DFT results

the first transition state in the aqueous cleavage of the Si-O bond of SiF-O at a corner of the prism Si6O9, on the edge between its two triangles, whose other corners bear H (a cluster model of SiO2) by HF (3 further explicit waters, etchant at 1 mol/L, associative path; at this point: Si-F forms and H transfer) was studied in ωB97M-V/SMD//B3LYP-D4, where its Wiberg bond index (WBI) for the Si-O bond to the departing group equals 0.71, its IAO atomic charge at the Si centre equals 1.98 e, its leaving-oxygen IAO charge equals -1.00 e and its Wiberg bond index (WBI) for the incipient Si–F bond equals 0.18.